We ran DFT (r2SCAN) on cadmium replacing tin (Cd<sub>Sn</sub>) in PtPd<sub>9</sub>Sn<sub>2</sub> intermetallic (P4/mmm, No. 123) (substitution level 1/4) and found that its ΔE<sub>sub</sub> is 0.6 eV.

When 1T-PtSe2 (P-3m1) is calculated with hybrid DFT (HSE06), the density of states within about 0.4 eV of the Fermi energy is 0.096 states/eV per atom.